Computed values

Compound, Space group, Case, Functional, Remark, Result
amorphous-phase In2O3, -, "In atom (with a share of the trapped electrons; neighbours O at 2.08, 2.22 and 2.26 Å; nearest metal In at 2.93 Å; 3.18 Å from the defect) at interstitial H (charge -1; as a hydroxyl; nearest metals In at 2.4 Å, In at 2.6 Å, In at 2.6 Å, In at 2.9 Å and In at 2.9 Å)", DFT-r2SCAN, "such values missed their lab check, which had only other elements; a learned potential made the glass; it may ionize in a larger cell; metals trap two of the electrons, and in HSE06 such forms are almost never as stable as charge +1; includes a lasting rearrangement of the glass", ¹¹⁵In quadrupole coupling C_Q (eQV_zz/h) -440 MHz; asymmetry parameter η of the electric field gradient tensor 0.77
ZrN, "Fm-3m, no. 225", "Rh substitutional on N (Rh(N)), rich limits set by the pure elements or spontaneous vacancies, ignoring other compounds", RPBE on r²SCAN geometries, not checked against measurements, "solution energy of Rh under Zr-rich conditions, relative to bulk Rh 2.43 eV; solution energy of Rh under N-rich conditions, relative to bulk Rh 4.40 eV"
gas-phase dissociation Cu(acac)(NMe3)⁺ → Cu(NMe3)⁺ + acac, -, acac: acetylacetonato, ωB97M-V//ωB97X-D3(BJ), not checked against measurements; the double hybrid and the other functionals disagree, dissociation energy at 0 K 3.21 eV
Ga_Si near the interface of the SiO2-capped polar faces of Al0.25Ga0.75N, -, "5.8 Å into the amorphous SiO2 from interface 2, the N face, (000-1), of Al0.25Ga0.75N against SiO2, at a site bonded to 4 O", DFT-HSE06, one site in one model; includes a wider rearrangement of the stack; involves a charge at which the stack's own anions bond to each other; not converged with the cell's size; this method missed its lab check, "Hubbard U of the defect level, U_eff, with q = +1 as the middle charge state 0.32 eV"